Calculations on He in an interstitial site at the mixed dislocation with b = (1/2)⟨111⟩ and a 71° angle between line and Burgers vector in tungsten (Im-3m, #229) (b = 1/2⟨111⟩, line direction ⟨111⟩, slip plane (110), defect spacing of 8.2 Å along the line) with DFT-PBEsol (remark: the same calculation in r2SCAN missed its lab check) yield a defect–dislocation binding energy, positive for attraction of 2.95 eV.
Calculations on P solute substituting for Ta at the edge dislocation with Burgers vector 1/2⟨111⟩ in tantalum metal (Im-3m, #229) (b = 1/2⟨111⟩, line direction ⟨112⟩, slip plane (110), defect spacing of 8.0 Å along the line) with RPBE on PBEsol geometries (remark: the same calculation in r2SCAN missed its lab check) yield a defect–dislocation binding energy, positive for attraction of 1.40 eV.
Calculations on substitutional O on the As site at the Ga-core 90° Shockley partial in gallium(III) arsenide (F-43m, #216) (Burgers vector 1/6⟨112⟩, line along ⟨110⟩, glide plane (111), core structure: glide set, with the double-period reconstruction, one defect per 16.0 Å of line) with HSE06 on r2SCAN geometries (remark: the same calculation in r2SCAN missed its lab check in Si; includes the potential of a charged line, which depends on the cell) yield a dislocation binding energy of the defect with charge +1, positive if attractive of 1.23 eV and a dislocation binding energy of the defect with charge -1, positive if attractive of 1.09 eV.
With RPBE on PBEsol geometries, we obtain for Al solute substituting for Cu at the 60° dislocation with Burgers vector 1/2⟨110⟩ in copper (Fm-3m, #225) (b = 1/2⟨110⟩, line direction ⟨110⟩, slip plane (111), defect spacing of 7.6 Å along the line) (remark: the same calculation in r2SCAN missed its lab check) a defect–dislocation binding energy, positive for attraction of 0.04 eV.
Calculations on Cu interstitial at an a-type TED in gallium(III) nitride (P63mc, #186) (Burgers vector 1/3⟨11-20⟩, line along [0001], glide plane (1-100), core structure: 5/7 ring, one defect per 10.4 Å of line) with DFT (r2SCAN) (remark: this method missed its lab check in Si) yield a dislocation binding energy of the defect with charge +1, positive if attractive of 3.51 eV.
With r2SCAN on PBEsol geometries, we obtain for Al_Ru at a basal <a>-type edge dislocation in ruthenium metal (P63/mmc, #194) (dislocation with 1/3⟨11-20⟩ Burgers vector on the (0001) slip plane, line parallel to ⟨1-100⟩, supercell length 9.3 Å per defect along the line) (remark: this method missed its lab check in other metals) a defect–dislocation binding energy, positive for attraction of 1.03 eV.
Calculations on Nb-site Ta impurity at the screw dislocation (b = 1/2⟨111⟩) in niobium metal (Im-3m, #229) (b = 1/2⟨111⟩, line direction ⟨111⟩, defect spacing of 8.5 Å along the line) with RPBE on PBEsol geometries (remark: the same calculation in r2SCAN missed its lab check in other metals; only the best place tried, as it's hardly bound or is repelled) yield a defect–dislocation binding energy, positive for attraction of 0.00 eV.
Calculations on Hf substituting for Mo at a ⟨100⟩ edge dislocation in molybdenum (Im-3m, #229) (b = ⟨100⟩, line direction ⟨011⟩, slip plane (011), defect spacing of 8.9 Å along the line) with DFT-PBEsol (remark: the same calculation in r2SCAN missed its lab check in other metals) yield a defect–dislocation binding energy, positive for attraction of 0.92 eV.
Calculations on the aluminum vacancy at the 60° dislocation with b = 1/2⟨110⟩ in aluminum (Fm-3m, #225) (b = 1/2⟨110⟩, line direction ⟨110⟩, slip plane (111), defect spacing of 8.5 Å along the line) with DFT-PBEsol (remark: the same calculation in r2SCAN missed its lab check) yield a defect–dislocation binding energy, positive for attraction of 0.22 eV.
Calculations on the Ni vacancy at the 1/2⟨110⟩ edge dislocation line in nickel (Fm-3m, #225) (b = 1/2⟨110⟩, line direction ⟨112⟩, slip plane (111), defect spacing of 8.7 Å along the line) with r2SCAN on RPBE geometries (remark: this method missed its lab check) yield a defect–dislocation binding energy, positive for attraction of 0.44 eV.
Calculations on Ag solute substituting for Ir at the 60° dislocation with Burgers vector 1/2⟨110⟩ in iridium (Fm-3m, #225) (b = 1/2⟨110⟩, line direction ⟨110⟩, slip plane (111), defect spacing of 8.1 Å along the line) with r2SCAN on PBEsol geometries (remark: this method missed its lab check in other metals) yield a defect–dislocation binding energy, positive for attraction of 0.87 eV.
Calculations on interstitial Fe at the Frank partial of interstitial type in Si (Fd-3m) (Burgers vector 1/3⟨111⟩, line along ⟨110⟩, fault plane (111), core structure: 5/7 ring, with every atom fourfold, one defect per 15.4 Å of line) with DFT (r2SCAN) (remark: this method missed its lab check; an electronic state is unsure) yield a binding energy to the dislocation (positive = attractive) at a Fermi level 0.16 eV above the VBM of 0.62 eV and a binding energy to the dislocation (positive = attractive) at a Fermi level 0.42 eV above the VBM of 0.53 eV.